Computed values

Calculations on the Ge_Al–Ca_Al complex in wurtzite aluminum nitride (charge -1, spin 1/2, about C1 symmetry, nucleus: Ca with 5 N at 2.19 to 2.96 Å, part of the defect, 3.28 Å from the atom with the most spin) with DD-PBE0 on HSE06 geometries (remark: this charge is never the stable one) yield a quadrupole coupling eQVzz/h of ⁴³Ca of -1.22 MHz and a net spin on the atom (in its Voronoi cell) of 0.001 electrons.
With HSE06, we obtain for the N_O–Ca_Y complex in cubic yttrium oxide (charge +2, spin 1, on the Y site with 6 O at a mean 2.28 Å, about C1 symmetry, nucleus: Ca with 5 O at 2.22 to 2.39 Å and 1 N at 2.45 Å, part of the defect, 2.45 Å from the atom with the most spin) a quadrupole coupling eQVzz/h of ⁴³Ca of -6.15 MHz, a field-gradient asymmetry η of 0.07, a net spin on the atom (in its Voronoi cell) of 0.021 electrons, a net s spin on the atom (in its PAW sphere) of -0.002 electrons, a net p spin on the atom (in its PAW sphere) of 0.002 electrons and a net d spin on the atom (in its PAW sphere) of 0.010 electrons.
Calculations on Ca on Zr's site next to interstitial H in monoclinic ZrO2 in P21/c (charge 0, spin 1/2, about C1 symmetry, nucleus: Ca with 1 H at 2.21 Å and 7 O at 2.22 to 2.50 Å, part of the defect, 2.5 Å from the atom with the most spin) with HSE06 (remark: this charge is never the stable one) yield a quadrupole coupling eQVzz/h of ⁴³Ca of -1.58 MHz, a field-gradient asymmetry η of 0.84, a net spin on the atom (in its Voronoi cell) of 0.006 electrons, a net p spin on the atom (in its PAW sphere) of 0.002 electrons and a net d spin on the atom (in its PAW sphere) of 0.002 electrons.